Se2Br2·H2O in P-1
functional: r2SCAN+D4
formation enthalpy: -0.46 eV per atom

tetragonal beryllium chromium chloride BeCrCl4 in P4_2/mcm
functional: r2SCAN+rVV10
formation enthalpy: -1.51 eV per atom

monoclinic Ba3LaCu3NiO8 in C2/c
functional: r2SCAN
formation enthalpy: -2.04 eV per atom

trigonal YBiOSe2 in P-3m1
functional: r2SCAN+rVV10
formation enthalpy: -1.91 eV per atom

triclinic lithium titanium oxide Li3Ti4O9 in P1, no spin
functional: r2SCAN
formation enthalpy: -3.01 eV per atom

monoclinic KTaB2O6 in Cc
functional: HSE06
formation enthalpy: -2.67 eV per atom

Sr3Bi2 in R-3c
functional: PBE
formation enthalpy: -0.84 eV per atom

orthorhombic intermetallic Li2Mg8Sn5 in Imm2
functional: PBE
formation enthalpy: -0.20 eV per atom